DFT results

Crystal	Symmetry	Functional	Remark	Result
tetragonal BiNaFr₂H₂F₄	I4/mmm	r2SCAN+D3(BJ)	-	hole mass (harmonic mean over directions) 1.324 m_e
Ba2CdO3	C2/c	r2SCAN	doubtful	hole mass (harmonic mean over directions) 2.149 m_e
tetragonal BiSnO₂I	I4mm	LDA	doubtful	hole mass (harmonic mean over directions) 1.469 m_e
triclinic Hf₂Se₄BrCl₃	P1	rVV10	-	hole mass (harmonic mean over directions) 1.958 m_e; shear modulus (Hill average) 12.79 GPa; Young's modulus (Hill average) 33.29 GPa; highest zone-centre vibration of the computed cell 293.9 cm⁻¹; energy of mixing from HfSe2Cl2 and HfSe2Br2 in the P-1 structure 0.901 meV/atom; Poisson's ratio (Hill average) 0.302
monoclinic TiZr₂S₃H₃Br₃	Cm	rSCAN	-	hole mass (harmonic mean over directions) 0.982 m_e
orthorhombic cesium metatantalate (CsTaO₃)	Cmmm	r2SCAN	doubtful	hole mass (harmonic mean over directions) 1.935 m_e
triclinic GaAgCl₃Br	P1	LDA	doubtful	hole mass (harmonic mean over directions) 1.835 m_e
RbBe4As3	P4/mmm	r2SCAN	-	hole mass (harmonic mean over directions) 0.281 m_e
Zn2OCl2	P-3m1	rVV10	doubtful	hole mass (harmonic mean over directions) 1.067 m_e
monoclinic ScCd₂NaSe₃S	Cm	r2SCAN+rVV10	-	hole mass (harmonic mean over directions) 0.929 m_e
tetragonal CsHSe	I4mm	LDA	doubtful	hole mass (harmonic mean over directions) 1.089 m_e
orthorhombic TlCs₂Cl₃	Immm	HSE06	doubtful	hole mass (harmonic mean over directions) 1.449 m_e
trigonal Hg₂PbSrO₂S₂	P3m1	r2SCAN+rVV10	doubtful	hole mass (harmonic mean over directions) 0.689 m_e
monoclinic Rb₂K₂CsF₅	C2/m	r2SCAN	doubtful	hole mass (harmonic mean over directions) 4.684 m_e
orthorhombic BiAuRb₂	Cmcm	PBEsol	doubtful	hole mass (harmonic mean over directions) 1.173 m_e
rhombohedral CdRb₄P₂	R-3m	PBEsol	-	hole mass (harmonic mean over directions) 1.866 m_e; shear modulus (Hill average) 7.36 GPa; Young's modulus (Hill average) 19.09 GPa; elastic constant C11 27.18 GPa; elastic constant C12 10.09 GPa
CsSbSTe	R3m	LDA	-	hole mass (harmonic mean over directions) 0.493 m_e; shear modulus (Hill average) 19.84 GPa; Young's modulus (Hill average) 50.68 GPa; elastic constant C11 62.51 GPa; elastic constant C12 20.05 GPa
orthorhombic GaIrS	Pmn2₁	MS2	-	hole mass (harmonic mean over directions) 0.329 m_e
rhombohedral Sn₂Fe₃Nb₂	R3m	PBEsol	-	hole mass (harmonic mean over directions) 1.192 m_e
rhombohedral TaCu₃S₃Te	R3m	LDA	-	hole mass (harmonic mean over directions) 0.540 m_e; shear modulus (Hill average) 30.94 GPa; Young's modulus (Hill average) 77.00 GPa; elastic constant C11 84.42 GPa; elastic constant C12 24.96 GPa
tetragonal TiCdCu₂S₄	I-42m	PBEsol	doubtful	hole mass (harmonic mean over directions) 1.021 m_e
trigonal ThCu₂Br₆	P-31m	r2SCAN+D3(BJ)	doubtful	hole mass (harmonic mean over directions) 1.969 m_e
trigonal Ga₂AlLi₃O₆	P-31m	PBEsol	doubtful	hole mass (harmonic mean over directions) 1.191 m_e
orthorhombic Ba₄AsBr₂Cl₃	Imm2	PBEsol	doubtful	hole mass (harmonic mean over directions) 0.755 m_e